Computed values

According to DFT-r2SCAN, VW2Ru9 [P4/mmm] has a product of resistivity and electron mean free path along the least favourable axis of 7.15 ×10⁻¹⁶ Ω m².
At the DFT-r2SCAN level, VIrSi [P-6m2] shows a product of resistivity and electron mean free path along the least favourable axis of 16.9 ×10⁻¹⁶ Ω m².
According to DFT-r2SCAN, MnNiSb4 [P2/m] has a product of resistivity and electron mean free path along the least favourable axis of 34.7 ×10⁻¹⁶ Ω m².
According to DFT-r2SCAN, Sc3HfZr [C2/m] has a product of resistivity and electron mean free path along the least favourable axis of 25.1 ×10⁻¹⁶ Ω m².
At the DFT-r2SCAN level, Ti5TaC3 [C2/m] shows a product of resistivity and electron mean free path along the least favourable axis of 19.1 ×10⁻¹⁶ Ω m².
According to DFT-r2SCAN, Y3MoB7 [Cmcm] has a product of resistivity and electron mean free path along the least favourable axis of 76.0 ×10⁻¹⁶ Ω m².
At the DFT-r2SCAN level, Ti5C4N [R-3m] shows a product of resistivity and electron mean free path along the least favourable axis of 21.5 ×10⁻¹⁶ Ω m².
According to DFT-r2SCAN, CuAu8In2 [C2/m] has a product of resistivity and electron mean free path along the least favourable axis of 13.8 ×10⁻¹⁶ Ω m².